Computed values

With r²SCAN on r²SCAN+rVV10 geometries, we obtain for a surface Mo atom (bonded to 10 Mo, and to C of the adsorbate; level with the adsorbate-free surface's top heavy atom; one of 2 alike) beside intact adsorbed RuCp2 on bare Mo(110) (coverage 0.89 per nm²) (remark: partly dissociated, with a bond stretched by over 18%) a ground-state QTAIM charge of Mo of 0.07 e, a Bader charge of Mo with the core hole (hole charge included) of -0.37 e and a highest minus lowest initial-state Mo 3d5/2 core-level shift (CLS) among like atoms of 0.08 eV.